Computed values

Cl-covered Pd(111) at a coverage of 5.1 Cl atoms/nm², starting from the clean surface, reaction Cl(g) → Cl(surface), 0.79 nm² surface cell by RPBE//r²SCAN+rVV10 (remark: r2SCAN+rVV10 missed its lab check; its electronic state is in doubt; r2SCAN+rVV10's magnetism here may be an artefact) → mean reaction energy (from zero up to this coverage) -2.53 eV
SnF4(001), ligand transfer F* + AlCl(CH3)2 → CH3* + AlFCl(CH3), which hands CH3 to a top Sn atom (originally bonded to 6 F), 1.65 nm² cell by HSE06-D3(BJ)//r²SCAN+rVV10 (remark: r2SCAN+rVV10 missed its lab check on barriers; a higher saddle may lie on the way; the barrier may be largely the molecule's release from another site) → activation barrier (from the adsorbed state) 0.61 eV, transition-state energy (relative to the separated reactants) -0.15 eV, reverse barrier (from the adsorbed products) 2.79 eV, overall barrier (largest rise from any state to a later one, desorption included) 1.03 eV
Al(C2H5)3 on the Al-terminated CuAl2(001) slab (θ phase, initial I adatom density 6.2 per nm²), surface cell area 1.46 nm² by rev-vdW-DF2 (remark: a rough estimate, and no saddle) → energy to press the molecule through the layer, relative to the gas 0.91 eV
added fluorine atom in amorphous W36Si14N50, average over simulation cells by r²SCAN on a learned potential's geometries (remark: a learned potential made the glass; too high, as those sites weren't relaxed in DFT) → median energy of its other sites above the most stable 3.40 eV
In-Ga-Zn oxide (amorphous, 2:3:1 metal atomic ratio), Ga atom (bonded to 4 O; 3.22 Å from the defect) at interstitial H (charge +1; as a hydroxyl; nearest metals Ga at 2.5 Å, In at 2.6 Å, In at 2.8 Å, In at 2.8 Å and In at 3.1 Å) by r2SCAN (remark: such values missed their lab check; a learned potential made the glass) → quadrupole coupling C_Q of ⁷¹Ga 14.9 MHz, field-gradient asymmetry η 0.76
Si(110), with one H on each top Si atom, etch step (*Si)(*SiH)2SiH + Br(g) → (*Si)(*SiH)2Si• + HBr(g) (Br• taking H), 1.25 nm² cell by HSE06-D3(BJ)//r²SCAN+rVV10 (remark: its k-points omit Γ, so the gap may be too wide) → theoretical gap of the thin slab with its surface states (before the step) 2.51 eV, highest occupied level of the slab (before the step, relative to vacuum) -5.54 eV, lowest unoccupied level of the slab (before the step, relative to vacuum) -3.03 eV, theoretical gap of the thin slab with its surface states (after the step, with any gaseous product gone) 1.57 eV, highest occupied level of the slab (after the step, with any gaseous product gone, relative to vacuum) -5.28 eV, lowest unoccupied level of the slab (after the step, with any gaseous product gone, relative to vacuum) -3.71 eV
Se vacancy with added F near the interface of h-BN on monolayer WSe2, 1L-WSe2 side of interface 1, defect-interface separation 1.6 Å by r²SCAN+rVV10 (remark: one site in one model; includes a wider rearrangement of the stack; the same calculation in HSE06 missed its lab check) → transition level above valence band of monolayer WSe2 (+1/0) 0.68 eV, transition level above valence band of monolayer WSe2 (0/-1) 1.30 eV
α-cristobalite SiO2(101) with 4.9 single silanols per nm², band of the antisymmetric Si-O stretch of O bonded to C and Si (mixed with the O-C stretch of CH3 bonded to O; 2 modes per cell) at the reacting site after the step O-H* + Si(nPr)(OMe)3 → O-Si(OMe)3* + C3H8, 1.6 nm² cell by r²SCAN+rVV10 (remark: not checked against measurements; the product may have lower forms) → infrared intensity (per cell, field normal to the surface) 28 km/mol
the aqueous equilibrium [CuI(H2O)3] + I⁻ ⇌ [CuI2(H2O)]⁻ + 2 H2O by r²SCAN-D4/SMD//B3LYP-D4 with no outer waters (remark: the same calculation in ωB97M-V/SMD missed its lab check; the method's mean absolute error on like measurements is 10.1 log units) → log10 of the binding constant at 25 °C 8.4
wet-etch step in which aqueous F⁻ breaks the Si-O bond of the SiO2 cluster model SiF3-OSiH3, plus 4 explicit H2O, etchant conc. 1 M, proceeding associatively by DLPNO-CCSD(T)/CBS//B3LYP-D4 plus ωB97M-V/SMD solvation (remark: this method missed its lab check; in ωB97M-V/SMD it lies below a neighboring minimum, so is no barrier from that side) → Gibbs energy of the third transition state relative to the separated reactants (2 H transfers, 25 °C) 18.3 kJ/mol, Gibbs energy of the fourth transition state relative to the separated reactants (H transfer, 25 °C) 9.7 kJ/mol
an extra W atom in amorphous Zr2Al2O7, charge 0, mean over cells by r2SCAN (remark: a learned potential made the glass; an electronic state is unsure) → Bader charge of W (at the start of migration) 1.31 e, net spin moment (at the start of migration) 0.0 μB, distance from W to its nearest atom (at the start of migration) 1.96 Å, strain energy of the glass (at the start of migration) 5.55 eV
zinc-blende GaAs in F-43m, Be on Ga's site next to a vacancy of As, in its lowest form at each charge by r2SCAN → relaxation volume (charge 0) -18.8 Å³, slope of the formation energy with tensile biaxial strain in the (001) plane (charge 0, minimum over orientations) 70 meV/%, slope of the formation energy with tensile biaxial strain in the (001) plane (charge 0, maximum over orientations) 152 meV/%, slope of the formation energy with tensile strain under uniaxial stress along [110] (charge 0, minimum over orientations) 12 meV/%, slope of the formation energy with tensile strain under uniaxial stress along [110] (charge 0, maximum over orientations) 137 meV/%
V/N co-substituted tetragonal ZrO2 of space group P42/nmc, with V on 3.12% of cation sites and N on 1.56% of anion sites, zero pressure, one Zr31VO63N SQS by PBEsol (remark: the same calculation in r2SCAN+rVV10 missed its lab check) → energy relative to the polar Pca21 phase 14.6 meV per formula unit
the reaction SiF2N(CH3)2* → SiFN(CH3)2* + F* on Mo/Si-terminated tetragonal MoSi2(110) by harmonic transition-state theory on optB88-vdW//rev-vdW-DF2 (remark: the same calculation in rev-vdW-DF2 missed its lab check on barriers) → log10 of the forward rate constant in s⁻¹ (200 °C) 2.5, log10 of the forward rate constant in s⁻¹ (300 °C) 4.5, log10 of the forward rate constant in s⁻¹ (400 °C) 5.9, log10 of the backward rate constant in s⁻¹ (300 °C, per site at unit coverages) 10.1
W at the coincidence interface of Rh(111) with TiN(001), one solute atom per 1.00 nm², matched at 16:11 surface cells, rotated by 4.3°, TiN strained by 2.4% and -0.8% by PBEsol (remark: the same calculation in r2SCAN missed its lab check; an idealized interface, with no sites tried inside the TiN) → Rice-Wang change in the work of separation per solute atom (negative if embrittling) (solute on the TiN fracture surface) 6.74 eV
Ti at the Σ5 (210)[001] symmetric tilt grain boundary in fcc Al, substituting for Al, 5.61 solute atoms per nm² by r²SCAN + Landauer transport (remark: this method missed its lab check on pure metals' clean boundaries; the solute changed the boundary's structure; may not be converged) → specific resistance added to the clean boundary's 0.56 fΩ m², specific resistance 0.996 fΩ m², mean electron reflection probability 58.5 %, Landauer conductance per area 0.5873 ×10¹⁵ S/m²